Task: estimate the HISS result for tetragonal NiO4Y2 (space group I4/mmm, No. 139) (remark: doubtful).
Answer: hole mass (harmonic mean over directions) 0.884 m_e

Q: What does DFT-r2SCAN give for tetragonal germanium dioxide (space group I4/m, No. 87) (remark: doubtful)?
A: The hole mass (harmonic mean over directions) is 7.059 m_e.

Q: What does DFT-r2SCAN give for a nanosheet of bismuth oxyiodide (biaxial in-plane strain ε = +1.5%)?
A: The hole mass (harmonic mean over directions) is 0.531 m_e, the energy relative to the unstrained cell is 4.130 meV/atom and the mean in-plane stress, positive in tension is 1.760 N/m.

Q: What does r2SCAN+rVV10 give for tetragonal Ca4O10Zr3 (space group I4/mmm, No. 139)?
A: The hole mass (harmonic mean over directions) is 1.381 m_e.